SevenNet-0 (machine-learned potential) predicts that BaSr2Ti3O9 (P-3m1) (+2% biaxial strain in the (11-20) plane, other dimensions held) has an energy relative to the unstrained structure of 11.74 meV per atom and a mean in-plane stress σ∥ (positive = tensile) of 7.197 GPa.
PET-MAD-S 1.6 (machine-learned potential) predicts that rhombohedral KNbO3 (+2% strain along [0001], no Poisson relaxation) has an energy relative to the unstrained structure of 3.314 meV per atom and a uniaxial stress (tension positive) of 3.921 GPa.